First-principles data

crystal, space group, system, theory, average screening-induced shift of the boron 1s level [eV]
BiAl(BO3)2, C2, element: B, r²SCAN, 3.03